When the gas-phase DEA reaction C2F5COF + e⁻ → CF3CF2CO + F⁻ (parent molecule: pentafluoropropionyl fluoride) is calculated with ωB97M-V//ωB97X-D3(BJ) (remark: not checked against measurements), the minimum energy thermochemically required for the reaction at 0 K is 1.73 eV.
When the gas-phase DEA reaction LuF2 + e⁻ → LuF + F⁻ is calculated with r2SCAN-D4//ωB97X-D3(BJ) (remark: not checked against measurements), the minimum energy thermochemically required for the reaction at 0 K is 2.90 eV.
We ran r2SCAN-D4//ωB97X-D3(BJ) on the gas-phase dissociative ionization e⁻ + InCl2(NEtMe) → InCl(NEtMe)⁺ (rearranged) + Cl + 2 e⁻ (remark: not checked against measurements) and found that its minimum energy thermochemically required for the reaction at 0 K is 10.86 eV.
We ran PBE0-D3(BJ)//ωB97X-D3(BJ) on the gas-phase ion-pair formation e⁻ + P(O)H2 → PH2⁺ + O⁻ + e⁻ (remark: not checked against measurements) and found that its minimum energy thermochemically required for the reaction at 0 K is 13.22 eV.
When the gas-phase dissociative ionization e⁻ + GeCl4(PMe3) → GeCl3(PMe3)⁺ + Cl + 2 e⁻ is calculated with r2SCAN-D4//ωB97X-D3(BJ) (remark: not checked against measurements), the minimum energy thermochemically required for the reaction at 0 K is 8.97 eV.
We ran r2SCAN-D4//ωB97X-D3(BJ) on the gas-phase dissociative electron attachment e⁻ + ZnEt(NCO) → Zn(NCO)⁻ + C2H5 (remark: not checked against measurements) and found that its minimum energy thermochemically required for the reaction at 0 K is 0.69 eV.
We ran B2GP-PLYP-D3(BJ)//ωB97X-D3(BJ) on dissociative electron capture by gaseous BBrI to give BI⁻ and atomic bromine (remark: not checked against measurements) and found that its minimum energy thermochemically required for the reaction at 0 K is 2.44 eV.
When the gas-phase dissociative ionization e⁻ + MeCHO → CH2CHO + H⁺ + 2 e⁻ (parent molecule: acetaldehyde) is calculated with B2GP-PLYP-D3(BJ)//ωB97X-D3(BJ) (remark: this method's mean absolute error is over its lab check's limit), the minimum energy thermochemically required for the reaction at 0 K is 17.59 eV.
We ran B2GP-PLYP-D3(BJ)//ωB97X-D3(BJ) on the gas-phase ion-pair formation e⁻ + OAc → CO2⁻ + CH3⁺ + e⁻ (parent molecule: the neutral radical of the acetato ligand) (remark: not checked against measurements) and found that its minimum energy thermochemically required for the reaction at 0 K is 9.64 eV.
When the gas-phase dissociative electron attachment e⁻ + GeHCl → GeCl + H⁻ is calculated with B2GP-PLYP-D3(BJ)//ωB97X-D3(BJ) (remark: not checked against measurements), the minimum energy thermochemically required for the reaction at 0 K is 2.19 eV.
We ran CCSD(T)//ωB97X-D3(BJ) on the gas-phase dissociative electron attachment e⁻ + HfOI2 → HfI2⁻ + O (remark: not checked against measurements) and found that its minimum energy thermochemically required for the reaction at 0 K is 5.96 eV.
We ran B2GP-PLYP-D3(BJ)//ωB97X-D3(BJ) on the gas-phase dissociative ionization e⁻ + NEt3 → CH3CH2N(CH2)CH2CH3⁺ + CH3 + 2 e⁻ (parent molecule: triethylamine) (remark: this method's mean absolute error is over its lab check's limit) and found that its minimum energy thermochemically required for the reaction at 0 K is 8.48 eV.
We ran PBE0-D3(BJ)//ωB97X-D3(BJ) on the gas-phase dissociative electron attachment e⁻ + Ru(dmbd)(CO)2 → Ru(dmbd)(CO)⁻ + CO (dmbd: 2,3-dimethylbutadiene) (remark: not checked against measurements) and found that its minimum energy thermochemically required for the reaction at 0 K is 1.22 eV.
When the gas-phase dissociative ionization e⁻ + MoCl3(OiPr) → MoCl2(OiPr)⁺ + Cl + 2 e⁻ is calculated with ωB97M-V//ωB97X-D3(BJ) (remark: not checked against measurements), the minimum energy thermochemically required for the reaction at 0 K is 11.19 eV.
We ran B2GP-PLYP-D3(BJ)//ωB97X-D3(BJ) on the gas-phase dissociative electron attachment e⁻ + InH2Me → InHMe + H⁻ (remark: not checked against measurements) and found that its minimum energy thermochemically required for the reaction at 0 K is 2.43 eV.
When dissociative electron capture by gaseous WO2Br2 to give WOBr2⁻ and atomic oxygen is calculated with B2GP-PLYP-D3(BJ)//ωB97X-D3(BJ) (remark: not checked against measurements), the minimum energy thermochemically required for the reaction at 0 K is 5.30 eV.